compound & system & method & remark & core-level Cl 2p3/2 binding energy (from the vacuum level of the adsorbate-free surface, calibrated to one measured line) [eV] \\
\hline
pristine AlN (10$\bar{1}$0) facet & Cl atom (in Cl3Si; bonded to Si, and to Al of the surface; Cl-Si 2.14 Å, Cl-surface Al 2.42 Å) of the adsorbed product of the step Si2Cl6 → SiCl3* + SiCl3* (SiCl3 = trichlorosilyl), adsorbed at an areal density of 1.08/nm² & HSE06 ΔSCF on r²SCAN+rVV10 geometries & its lab check passed, but had no case like this; the product may have lower forms & 205.74 \\
α-quartz SiO2(10-10) with 7.6 vicinal silanols per nm² & Cl atom (bonded to Hf; 2.3 Å above the adsorbate-free surface's top heavy atom; one of 3 alike) of intact adsorbed HfCl4, coverage 0.76 per nm² & PBEsol ΔSCF on r²SCAN+rVV10 geometries & its lab check passed, but had no case like this & 204.95 \\